Computed values

Q: What does r2SCAN + SOC give for Y2MoCrC3 (space group Cm)?
A: The magnetocrystalline anisotropy coefficient is 0.14 MJ/m³, the magneto-crystalline anisotropy energy E_MCA is 0.086 meV per magnetic atom and the spin contribution to the magnetization is 0.11 T.

Task: estimate the DFT (r2SCAN) result for Ba6Cd2In (space group Fmmm).
Answer: Ba 5p orbital occupancy per atom 6.0, centroid of the occupied Ba 5p PDOS (E_F = 0) -14.49 eV, Cd 4d orbital occupancy per atom 10, centroid of the occupied Cd 4d PDOS (E_F = 0) -8.92 eV, In 5s orbital occupancy per atom 1.7 and centroid of the occupied In 5s PDOS (E_F = 0) -5.01 eV

Task: estimate the DFT (r2SCAN) result for Na2ZnS2 (space group P21/c).
Answer: first-neighbor distance r(Zn–S) 2.27 angstrom and first-neighbor distance r(Na–S) 2.79 angstrom

Q: What does DFT (r2SCAN) give for SrCa3Ge2 (space group Pmc21)?
A: The energy separation between the two highest valence bands is 0.04 eV.